DFT results

| formula | space group | case | theory | remark | result |
|---|---|---|---|---|---|
| tungsten silicide | I4/mmm | randomly placed Si atoms on W sites, defect-to-lattice-site ratio 12.2:100, corresponding to 37% of the tungsten positions | GGA-PBEsol | the lattice partly rebuilt itself on relaxing | typical W–W NN distance 3.18 angstrom; typical shortest W–Si distance for each W atom 2.56 angstrom; typical Si–Si NN distance 2.47 angstrom |
| tungsten monocarbide | P6̄m2 | randomly placed W vacancies, defect-to-lattice-site ratio 11.8:100, corresponding to 24% of the tungsten positions | GGA-PBEsol | some light atoms bonded to each other; not fully relaxed | typical W–W NN distance 2.79 angstrom; typical shortest W–C distance for each W atom 2.08 angstrom; typical C–C NN distance 2.64 angstrom |